Simulation summary

At the GW (G0W0@r2SCAN) level, barium bismuth tantalate [I4/mmm, No. 139] shows a calculated bandgap energy of 3.6 eV. According to DFT-HSE06, Hg2GeSe [Pmn21] has a calculated bandgap energy of 0.0 eV. According to DFT-r2SCAN, SrSbO2Te [Cmcm, No. 63] has a calculated bandgap energy of 0.2 eV. At the DFT-r2SCAN level, K3NaNp2O9 [P-3m1, No. 164] shows a calculated bandgap energy of 1.2 eV.